low-density amorphous structure of InGaZnO₄ at 5.53 grams per cubic centimetre, Zn atom (bonded to 4 O; 2.83 Å from the defect) at interstitial H (charge +1; as a hydroxyl; nearest metals In at 2.5 Å, Zn at 2.6 Å, Zn at 2.8 Å, Ga at 2.9 Å and Zn at 3.2 Å) / r2SCAN (remark: not checked against measurements; a learned potential made the glass; without the cell's charged background, about 0.2 eV higher per unit of positive charge; with the core hole its sign may differ) / Zn 1s XPS binding energy shift (initial-state approximation) referenced to the mean of all Zn sites in the defect-free film 0.12 eV / ΔE_B(Zn 1s, initial state) with respect to the same site in the defect-free cell 0.11 eV